DFT results

tetragonal Ti4MnInGa2(100) surface (space group P4/mmm, no. 123)
functional: r²SCAN
work function Φ: 4.37 eV